Simulation summary

* Os2Be (I4/mcm, tetragonal): DFT (PBEsol) atomic volume 11.7 Å^3/atom